{"formula": "spinel magnesium scandium sulfide", "case": "(210) slab", "xc": "r2SCAN+rVV10", "surface energy [J/m2]": 0.95}
{"formula": "Nb6OsAl", "sg": "Pm-3, cubic", "case": "(221) slab", "xc": "r²SCAN", "surface energy [J/m2]": 2.72}